{"compound": "chlorinated α-Al2O3(0001), with 5.1 terminal Cl and 5.1 bridging OH per nm²", "system": "recoil ejection of OH from the surface, kick along the outward normal to the group OH as a whole, which has 3 O-Al bonds to the surface and whose O lies 2.63 Å below the highest atom, 1.37 nm² cell at 0 K, one trajectory after a recoil of 10.66 eV", "method": "r2SCAN molecular dynamics", "Δz of OH at 4.97 fs [Å]": 0.54, "Δz of OH at 10.11 fs [Å]": 1.05, "Δz of OH at 16.09 fs [Å]": 1.54, "Δz of OH at 24.46 fs [Å]": 2.03, "Δz of OH at 36.46 fs [Å]": 2.55, "Δz of OH at 49.96 fs [Å]": 3.05}